reaction Cu(hfac)2* → Cu(hfac)* + hfac* on Al-terminated θ-CuAl2(001) precovered with 2.7 C2H5 per nm², 1.83 nm² cell, hfac: hexafluoroacetylacetonate | rev-vdW-DF2 (remark: the surface itself rearranges; DFT didn't follow the whole path) | transition-state Cu–O bond length for the bond being broken 2.65 Å | magnitude of the imaginary vibrational wavenumber at the saddle point, slab kept rigid 48 cm^-1 | transition-state net Bader charge of the adsorbate -5.36 e | zero-point energy contribution to the forward activation barrier -0.02 eV
reaction Cu(hfac)* + H* → Cu* + Hhfac* on Cu(111), Hhfac: hexafluoroacetylacetone (enol), hfac: hexafluoroacetylacetonate | rev-vdW-DF2 (remark: the saddle has no imaginary mode on a rigid slab; the saddle is only one stage's, and another may be higher; DFT didn't follow the whole path) | transition-state Cu–O bond length for the bond being broken 3.36 Å | O-H separation at the saddle point for the nascent bond 0.98 Å | transition-state net Bader charge of the adsorbate -0.77 e | zero-point energy contribution to the forward activation barrier 0.06 eV